DFT results

## ordered CaIn$_{1.5}$Ga$_{0.5}$Te$_{4}$ (space group Pm, monoclinic), (010)-plane biaxial strain: +2.4%
HSE06 results
maximum distance from Ca to its first-shell neighbors: 3.691 Å
strain perpendicular to the (010) plane: -1.169 %

## Au1 Ca2 (space group Cmce, orthorhombic), uniaxial [100] strain of -0.5%
r2SCAN results
maximum distance from Ca to its first-shell neighbors: 2.954 Å

## ordered Sr$_{0.5}$Ca$_{0.5}$Sb$_{2}$ (space group P$\bar{1}$, triclinic), (001)-plane biaxial strain: -0.5%
r2SCAN results
maximum distance from Ca to its first-shell neighbors: 4.198 Å
strain perpendicular to the (001) plane: 0.429 %

## Ag2 Ca1 Ge1 S4 (space group I222, orthorhombic), uniaxial [100] strain of -0.75%
HSE06 results
maximum distance from Ca to its first-shell neighbors: 2.874 Å